Q: What does optPBE-vdW give for a neutral W interstitial in Cs2WClBr5 (I4mm) (36-atom cell)?
A: The N(E) within ~0.4 eV of E_F is 0.755 states/eV per atom.

Task: estimate the r²SCAN result for the point defect Lu(Sn) in L12 Ni3Sn (1 out of 8).
Answer: substitutional energy -0.45 eV